Simulation summary

We ran DFT (r2SCAN) on a Zn atom (neighbours O at 1.88, 1.89 and 1.91 Å; nearest metal Ga at 3.02 Å; 2.06 Å from the defect) at an O vacancy (charge +1; the missing O was bonded to 2 Ga and 1 Zn; nearest metals Ga at 1.8 Å, Zn at 2.1 Å, Ga at 2.5 Å, In at 3.4 Å and In at 3.7 Å) in low-density amorphous InGaZnO4 (5.24 g/cm³) (remark: not checked against measurements; a learned potential made the glass; the isotropic part lacks core polarization; this form is never the stable one in HSE06) and found that its isotropic ⁶⁷Zn hyperfine coupling is 3.1 MHz, its principal ⁶⁷Zn hyperfine value (smallest in size) is 0.2 MHz, its principal ⁶⁷Zn hyperfine value (middle in size) is -1.4 MHz and its principal ⁶⁷Zn hyperfine value (largest in size) is 10.4 MHz.